DFT results

clean C54-TiSi2(001) slab, surface Ti atom (bonded to H and 8 Si, and to S of the adsorbate; level with the adsorbate-free surface's top heavy atom) beside reacted H2S (split into SH (on Si and Ti) and H (on Si and Ti)), surface coverage 0.64 nm⁻² | r2SCAN on r2SCAN+rVV10 geometries (remark: the thin slab distorts; the surface is metastable, as it has a lower form; other products may be lower) | Q_Bader of Ti (ground state) 1.32 e | final-state partial charge on Ti from Bader analysis, including the charge of the core hole 0.92 e
bare, unpassivated (100) TiN, surface Ti atom (bonded to 5 N, and to N of the adsorbate; 0.1 Å below the adsorbate-free surface's top heavy atom; one of 2 alike) beside intact adsorbed N2H4, surface coverage 0.86 nm⁻² | r2SCAN on r2SCAN+rVV10 geometries (remark: the hole is probably overscreened in this small cell) | final-state partial charge on Ti from Bader analysis, including the charge of the core hole 1.47 e
anatase O2Ti, vacancy-H pair (V_{O}–H_{i}), q = +1 | r²SCAN (remark: the H fills the vacancy) | mean Bader charge on 2 Ti atoms at 2.0 Å from the defect centre 2.26 e | Ti Bader charge (one atom, 2.1 Å from the defect center) 2.28 e | mean Bader charge on 2 O atoms at 2.4 Å from the defect centre -1.17 e | mean Bader charge on 4 O atoms at 2.7 Å from the defect centre -1.17 e | mean Bader charge on 2 O atoms at 3.0 Å from the defect centre -1.17 e | mean Bader charge on 2 O atoms at 3.1 Å from the defect centre -1.16 e
stack of HfO2 (monoclinic, (010) orientation) between TiN(001) electrodes with its oxygen content raised by 3.7 atoms/nm², Ti atom (bonded to 4 N at 1.96 to 2.12 Å and 1 O at 2.09 Å; 3.2 Å from the defect's centre; in the electrode's outer plane) at Al on N's site (2.4 Å into the monoclinic HfO2(010) from the electrode's outer plane) in a stack | r²SCAN (remark: one small model of the interface; includes a wider rearrangement of the stack; atoms move off their sites) | topological (Bader) charge of Ti in the ground state 1.77 e